DFT results

| formula | case | method | remark | reactive adsorption energy from the gas (negative if exothermic) [eV] |
|---|---|---|---|---|
| AlMe2Cl adsorbed on Si(111), with one F on each top Si atom | coverage 0.87 per nm², reacted: AlC2H6FCl (with F from the surface, on Si) | ωB97M-V//r2SCAN+rVV10 | not checked against measurements; an idealized termination; counts from the monomer, though the vapour can be largely dimers; other products may be lower | -0.80 |
| SiCl4 adsorbed on bare hexagonal La2O3(0001) | coverage 0.83 per nm², reacted: split into SiCl3 (on La and O) and Cl (on La), 1 Si-Cl bond opened | rev-vdW-DF2//r2SCAN+rVV10 | not checked against measurements; other products may be lower | -2.42 |
| H2O adsorbate on the unpassivated Ta-terminated θ-TaN(0001) surface | coverage 1.12 per nm², reacted: split into O (on Ta) and 2 × H (on Ta), 2 O-H bonds opened | rev-vdW-DF2 | the same calculation in r2SCAN+rVV10 missed its lab check; the surface is metastable, as it has a lower form; other products may be lower | -5.37 |
| GaEt3 adsorbed on bare Ir(111) | coverage 0.98 per nm², reacted: split into GaC2H5 (on Ir) and 2 × C2H5 (on Ir), 2 Ga-C bonds opened | rev-vdW-DF2 | the same calculation in r2SCAN+rVV10 missed its lab check | -3.39 |
| BuPO3H2 adsorbed on bare TiN(100) | coverage 0.56 per nm², reacted: split into C4H10PO3 (on Ti) and H (on Ti), 1 O-H bond opened | r2SCAN+rVV10 | this method missed its lab check; other products may be lower | -3.46 |
| WF6 precursor or reactant on an unpassivated α-Al2O3(0001) surface | coverage 0.73 per nm², reacted: split into WF4 (on Al and O) and 2 × F (on Al), 2 W-F bonds opened | HSE06-D3//r2SCAN+rVV10 | not checked against measurements; other products may be lower | -3.69 |
| MoCl5 adsorbed on the clean Cu2O(111) surface | coverage 0.81 per nm², reacted: split into MoOCl3 (with O from the surface, on Cu and O) and 2 × Cl (on Cu), 2 Mo-Cl bonds opened | RPBE-D3//r2SCAN+rVV10 | not checked against measurements; the surface is metastable, as it has a lower form; other products may be lower | -5.39 |
| NO on amorphous SiO2 with 4.1 Si-CH3 groups/nm² | coverage 0.69 per nm², reacted: CH3NO (with CH3 from the surface, on Si) | RPBE-D3//r2SCAN+rVV10 | not checked against measurements; one small patch, and a learned potential made the glass; other products may be lower | -0.51 |
| hexafluoroacetylacetone (enol) adsorbed on hydroxylated wurtzite ZnO(10-10), with 3.0 terminal OH, 3.0 bridging OH and 3.0 H2O per nm² | coverage 0.75 per nm², reacted: split into C5HO2F6 (on Zn) and H (on O), 1 O-H bond opened | ωB97M-V//r2SCAN+rVV10 | not checked against measurements; other products may be lower | -1.36 |
| InCl3/Ge(100) adsorption system, bare p(2×2) substrate with buckled dimers | coverage 0.78 per nm², reacted: split into In (unbound) and 3 × Cl (on Ge), 3 In-Cl bonds opened | HSE06-D3//r2SCAN+rVV10 | the same calculation in r2SCAN+rVV10 missed its lab check; counts from the monomer, though the vapour can be largely dimers; other products may be lower | -3.29 |
| Sn(NMe2)4 adsorbed on amorphous HfO2 with 6.7 OH per nm² | coverage 0.84 per nm², reacted: SnC8H25N4 (with H from the surface, on Hf and O) | ωB97M-V//r2SCAN+rVV10 | not checked against measurements; one small patch, and a learned potential made the glass; other products may be lower | -2.52 |
| HBr adsorbed on bare β-Mo2N(001) | coverage 0.69 per nm², reacted: split into Br (on Mo) and H (on Mo), 1 Br-H bond opened | rev-vdW-DF2 | the same calculation in r2SCAN+rVV10 missed its lab check; the surface is metastable, as it has a lower form; other products may be lower | -2.66 |
| F2 adsorbed on Si0.5Ge0.5(100)-(2×1), with one H on each dimer atom | coverage 0.82 per nm², reacted: split into 2 × F (on Si), 1 F-F bond opened | HSE06-D3//r2SCAN+rVV10 | not checked against measurements; one random arrangement of the alloy | -7.97 |
| FNO on an otherwise clean Cu(111) surface | coverage 1.14 per nm², reacted: split into F (on Cu) and NO (on Cu), 1 F-N bond opened | vdW-DF2 | the same calculation in r2SCAN+rVV10 missed its lab check | -1.68 |
| MoF6 on an otherwise clean Co(0001) surface | coverage 1.19 per nm², reacted: split into MoF5 (on Co) and F (on Co), 1 Mo-F bond opened | r2SCAN+rVV10 | this method missed its lab check; other products may be lower | -1.86 |
| Hf(MeCp)2Me(OMe) adsorbed on bare Mo(110) | coverage 0.65 per nm², reacted: its Hf on 1 Mo, 4 of its C on 2 Mo, 1 of its H on 2 Mo, 3 of its C on 1 Mo, 1 of its H on 1 Mo, rearranged, and in the adsorbate 4 Hf-C and 1 C-H bonds opened and 1 Hf-H bond formed | r2SCAN+rVV10 | this method missed its lab check; other products may be lower | -3.98 |
| HNEt2 adsorbed on hydroxylated anatase TiO2(001), with 4.7 terminal OH per nm² | coverage 0.78 per nm², reacted: C4H12N (with H from the surface, unbound) | RPBE-D3//r2SCAN+rVV10 | not checked against measurements; the real surface's reconstruction is left out; other products may be lower | -1.42 |
| Cl2 adsorbed on bare CoSi2(111), ending in a Si-Co-Si trilayer | coverage 0.91 per nm², reacted: split into 2 × Cl (on Co and Si), 1 Cl-Cl bond opened | RPBE | not checked against measurements | -3.14 |